| compound | symmetry | method | volumetric mass density [g cm⁻³] | E_compound − E_competing phases [meV per atom] | cohesive energy of the solid [eV/atom] | DOS(E_F) [per eV per atom] |
|---|---|---|---|---|---|---|
| intermetallic Ca6YIr2 | C2/c | PBE | 4.24 | -9 | 3.72 | 0.59 |